Calculated properties

## Au3Se4V in P-43m, #215, +0.75% biaxial strain parallel to (110)
r2SCAN meta-GGA results
remark: without LO-TO splitting
top optical phonon: 285 cm⁻¹

## Ba2IrO4 in I4/mmm, #139
r2SCAN meta-GGA results
remark: without LO-TO splitting
top optical phonon: 551 cm⁻¹

## F4O2OsRb2 in C2/m, #12
SevenNet-l3i5 (machine-learned potential) results
remark: without LO-TO splitting
top optical phonon: 917 cm⁻¹

## GaNi3Zn3 in R-3m, #166
HISS results
remark: without LO-TO splitting
top optical phonon: 284 cm⁻¹

## AlAs3Ga3P in Amm2, #38, ε_biax = +1.5% in the (001) plane, all other strains zero
PET-OMAD-S+D3(BJ) (machine-learned potential) results
remark: without LO-TO splitting
top optical phonon: 366 cm⁻¹

## CaCo2Zr in P4/mmm, #123
PET-OMat-S (machine-learned potential) results
remark: without LO-TO splitting
top optical phonon: 239 cm⁻¹

## BPd2 in Pnnm, #58, +2% [001] uniaxial strain, lateral dimensions fixed
r2SCAN meta-GGA results
remark: without LO-TO splitting
top optical phonon: 549 cm⁻¹

## Pt2Se5TeTi in Cm, #8, at the lattice parameters of ZrPt2Se5Te
rVV10 results
remark: without LO-TO splitting
top optical phonon: 276 cm⁻¹

## RbICl2 (rubidium dichloroiodate) in P63/mmc, #194
optB88-vdW results
remark: without LO-TO splitting
top optical phonon: 273 cm⁻¹

## AuClO2Sr2 in R-3m, #166, at the lattice parameters of Sr2AuO2Br
DFT (PBEsol) results
remark: without LO-TO splitting
top optical phonon: 582 cm⁻¹

## Co2P2Y in I4/mmm, #139
PET-OMat-S (machine-learned potential) results
remark: without LO-TO splitting
top optical phonon: 372 cm⁻¹

## cubic perovskite calcium metastannate in Pm-3m, #221
r2SCAN+D3(BJ)-ATM results
remark: without LO-TO splitting
top optical phonon: 767 cm⁻¹

## Al2GaInP4 in P-42m, #111, uniaxial [001] strain of +1.6%
r2SCAN meta-GGA results
remark: without LO-TO splitting
top optical phonon: 421 cm⁻¹

## CoIrMoW in Pmmm, #47, +2.4% biaxial strain parallel to (001)
DFT-LDA results
remark: without LO-TO splitting
top optical phonon: 217 cm⁻¹

## GaNiPt in P63/mmc, #194
MACE-MPA-0 (machine-learned potential) results
remark: without LO-TO splitting
top optical phonon: 226 cm⁻¹

## Be2Zn2TeSe3 in Pm, +2% biaxial strain in the (100) plane
r2SCAN meta-GGA results
remark: without LO-TO splitting
top optical phonon: 482 cm⁻¹